Calculated properties

formula & symmetry & system & method & remark & peak thermoelectric power factor per relaxation time at room temperature [×10¹⁰ W/(m K² s)] & peak thermoelectric power factor per relaxation time at 600 K [×10¹⁰ W/(m K² s)] & peak thermoelectric power factor per relaxation time at 900 K [×10¹⁰ W/(m K² s)] \\
\hline
F8 La2 Sr1 & Cm & hole-type charge carriers & r²SCAN+SOC & - & 12 & 15 & 14 \\
Bi1 O4 Ta1 & Pnna & electron carriers & r²SCAN+SOC & - & 7.8 & 17 & 22 \\
Al1 As4 In3 & P$\bar{4}$3m & electron carriers & r²SCAN+SOC & The undoped crystal's own electrons and holes change the coefficient by 10 μV/K or more up to 10¹⁸ per cm³ at 900 K, and the second set's often at heavier doping and lower temperature too. Those values hang on the gap, and on giving electrons and holes the same relaxation time. r2SCAN usually makes a gap too narrow. HSE06 gives these bands a gap of 0.93 eV & 0.87 & 2.4 & 4.8 \\
As1 Bi1 S3 & Pnma & electron carriers & r²SCAN+SOC & The undoped crystal's own electrons and holes change the coefficient by 10 μV/K or more up to 10¹⁸ per cm³ at 900 K, and the second set's often at heavier doping and lower temperature too. Those values hang on the gap, and on giving electrons and holes the same relaxation time. r2SCAN usually makes a gap too narrow. HSE06 gives these bands a gap of 1.29 eV & 8.5 & 17 & 23 \\